First-principles data

Task: estimate the r²SCAN on HSE06 geometries result for a S atom occupying a C lattice site in 4H-SiC [P63mc, hexagonal] (4H polytype, charge +1, spin 1/2, on the hexagonal site of C, about Cs symmetry, nucleus: S with 4 Si at 2.18 to 2.31 Å, part of the defect, 2.31 Å from the atom with the most spin) (remark: the isotropic part lacks core polarization).
Answer: ³³S hfcc a_iso 48.3 MHz and b(³³S) [A∥ = a + 2b] 1.41 MHz

Q: What does r²SCAN on HSE06 geometries give for a complex of a substitutional As atom and a substitutional S atom in Si (charge 0, spin 1/2, about Cs symmetry, nucleus: S with 3 Si at 2.28 to 2.31 Å, part of the defect, 2.3 Å from the atom with the most spin) (remark: the cell is far too small for this state; the isotropic part lacks core polarization)?
A: The ³³S hfcc a_iso is 152 MHz and the b(³³S) [A∥ = a + 2b] is 1.95 MHz.

Task: estimate the HSE06 result for a complex of a S atom occupying a N lattice site and a Ga vacancy defect in Ga1 N1 (charge -1, spin 1/2, about C1 symmetry, nucleus: S with 3 Ga at 2.24 to 2.27 Å, part of the defect, 3.08 Å from the atom with the most spin) (remark: the isotropic part lacks core polarization).
Answer: ³³S hfcc a_iso 16.3 MHz and b(³³S) [A∥ = a + 2b] 2.46 MHz

Q: What does r²SCAN on HSE06 geometries give for a complex of a S atom occupying an O lattice site and a Si vacancy defect in α-quartz SiO2 [P3221, trigonal] (charge +1, spin 1/2, about C1 symmetry, nucleus: S with 2 O at 1.57 to 1.59 Å, part of the defect and with the most spin) (remark: this charge is never the stable one; the isotropic part lacks core polarization)?
A: The ³³S hfcc a_iso is 122 MHz and the b(³³S) [A∥ = a + 2b] is 67.1 MHz.

Task: estimate the r²SCAN on HSE06 geometries result for a complex of a S atom occupying a N lattice site and a N vacancy defect in Al1 N1 (charge +1, spin 1/2, about C1 symmetry, nucleus: S with 4 Al at 2.21 to 2.27 Å, part of the defect, 2.27 Å from the atom with the most spin) (remark: the isotropic part lacks core polarization).
Answer: ³³S hfcc a_iso 1.68 MHz and b(³³S) [A∥ = a + 2b] 0.16 MHz

Task: estimate the r²SCAN on HSE06 geometries result for a complex of a S atom occupying a P lattice site and a Ga vacancy defect in Ga1 P1 (charge -1, spin 1/2, about Cs symmetry, nucleus: S with 3 Ga at 2.34 to 2.35 Å, part of the defect, 3.77 Å from the atom with the most spin) (remark: the isotropic part lacks core polarization).
Answer: ³³S hfcc a_iso -0.43 MHz and b(³³S) [A∥ = a + 2b] 0.35 MHz